1. alpha-Al2O3, Ca substitutional on Al neighboring an Y substitutional on Al, charge 0, spin 1/2, about C1 symmetry, nucleus: Y with 8 O at 2.07 to 3.00 Å, part of the defect, 4.13 Å from the atom with the most spin: PBEsol on HSE06 geometries (remark: the isotropic part lacks core polarization) A_iso(⁸⁹Y) -6.33 MHz, A_dip(⁸⁹Y) (A∥ = A_iso + 2A_dip) -5.60 MHz
2. a single Ir adatom on Pd(100): transition-state theory on PBEsol (remark: the same calculation in r2SCAN+rVV10 missed its lab check on barriers; the prefactor is assumed, and may be tenfold off) rate per path of the adatom exchange mechanism with a surface-layer atom at 25 °C 3.7e+06 s⁻¹, rate per path of the adatom exchange mechanism with a surface-layer atom at 100 °C 5.5e+07 s⁻¹, rate per path of the adatom exchange mechanism with a surface-layer atom at 250 °C 1.2e+09 s⁻¹, rate per path of the adatom exchange mechanism with a surface-layer atom at 400 °C 6.7e+09 s⁻¹
3. alpha-quartz SiO2, Tc substitutional on Si, net magnetization 3 μB (q = -2), 4 μB (q = -3), metastable geometry for q = -2: HSE (remark: an unsure charge correction; such values missed their lab check) ΔE_rel at q = -2, initial geometry q = -3 1.44 eV, Huang–Rhys factor on the q = -2 potential energy surface, starting from the q = -3 structure 48, effective vibrational quantum ħΩ at charge -2 along the generalized coordinate Q between charge states -2 and -3 25 meV, ΔE_rel at q = -3, initial geometry q = -2 1.43 eV, Huang–Rhys factor on the q = -3 potential energy surface, starting from the q = -2 structure 49, effective vibrational quantum ħΩ at charge -3 along the generalized coordinate Q between charge states -2 and -3 24 meV
4. N2O* → NO* + N* on Ru(0001) with 1.9 nm⁻² of preadsorbed 1,3-cyclohexadiene, 1.59 nm² cell, chd: 1,3-cyclohexadiene: rev-vdW-DF2 (remark: not checked against measurements) surface reaction energy ΔE, each adsorbate in its own cell -1.92 eV
5. zircon-type HfSiO4, Ni substitutional on Hf, net spin moment: 3 μB for charge -1, 2 μB for charge -2: HISS (remark: such values missed their lab check) vertical PL energy, conduction band electron captured by the defect at q = -1 5.40 eV, vertical defect-to-conduction-band transition energy, initial charge -2 7.28 eV, classical (Franck-Condon) emission energy for radiative hole capture at charge -2 0.93 eV, vertical photoionisation energy for hole release from charge state -1 2.81 eV
6. the gas-phase dissociative electron attachment e⁻ + Cr(CO)4(PH3) → Cr(CO)4⁻ + PH3: r2SCAN-D4//ωB97X-D3(BJ) (remark: not checked against measurements) thermodynamic threshold energy at 0 K -0.57 eV
7. amorphous In-Ga-Zn oxide (In:Ga:Zn = 1:1:4), Zn atom (bonded to 4 O at 1.93 to 2.13 Å), defect-free, quenched sample 6: r²SCAN (remark: such values missed their lab check; a learned potential made the glass) ⁶⁷Zn quadrupolar coupling constant C_Q 28.8 MHz, asymmetry parameter η of the electric field gradient tensor 0.26
8. gas-phase dissociation CoCp(C2Me2)⁺ → CoCp + MeC≡CMe⁺, C2Me2: 2-butyne: ωB97M-V//ωB97X-D3(BJ) (remark: not checked against measurements) dissociation energy D_0 4.61 eV
9. gaseous HBr, name: hydrogen bromide: binary-encounter-Bethe (BEB) theory on G0W0 levels//ωB97X-D3(BJ) (remark: not checked against measurements) electron-impact total ionization cross section (TICS) at 12 eV 0.104 Å², electron-impact total ionization cross section (TICS) at 15 eV 0.851 Å², electron-impact total ionization cross section (TICS) at 20 eV 2.08 Å², electron-impact total ionization cross section (TICS) at 30 eV 3.58 Å², electron-impact total ionization cross section (TICS) at 50 eV 4.58 Å², electron-impact total ionization cross section (TICS) at 70 eV 4.65 Å²
10. Ga3AlP4 in P-43m, As on Ga's site, an ordered alloy, in the growth that favours it most, with chemical potentials relative to the elements of 0 eV for As and -1.05 eV for Ga: r2SCAN with HSE06 band edges (remark: the defect may not keep this charge in a larger cell; not checked against measurements) defect formation energy at the valence band maximum (q = -1) 4.19 eV
11. parallel bilayer of CdI2-type PbBr2 sliding from AbC AbC to AbC BcA stacking, atomic planes listed from the bottom, A/B/C for anions and a/b/c for cations: rev-vdW-DF2 (remark: not checked against measurements) lattice constant (fixed at the monolayer value) 4.374 Å
12. bare Ag(111) surface, reaction W(CO)6 → W(CO)5* + CO* (dissociative adsorption), 1.15 nm² simulation cell: transition-state theory on rev-vdW-DF2//r2SCAN+rVV10 (remark: r2SCAN+rVV10 missed its lab check on barriers) log10(k/s⁻¹) from the adsorbed state at 300 °C 3.2, log10(k/s⁻¹) from the adsorbed state at 400 °C 4.6